Compound & Symmetry & Method & Result \\
\hline
delta-CaTeO3 & - & r2SCAN+rVV10 & calculated bandgap energy 3.84 eV \\
Pd3Au3Te8 (palladium gold telluride) & R-3m & r2SCAN+rVV10 & average imaginary part of the interband relative permittivity (800–2500 nm) 40 \\